First-principles data

formula & space group & system & method & result \\
\hline
3R-tantalum disulfide & - & +2% biaxial strain in the (0001) plane, other dimensions held & r2SCAN+D3(BJ) & lowest Γ-point phonon frequency excluding acoustic modes (imaginary reported as negative) 221.2 cm^-1 \\
monoclinic Cd3HgZn2Te5Se & #8 & - & r²SCAN & average electron effective mass 0.08 m₀ \\
tetragonal EuRhGa & #129 & - & GGA-PBEsol & B0 61 GPa \\
orthorhombic V2HfWS8 & #25 & - & r²SCAN & net magnetization 0.14 μ_B/atom \\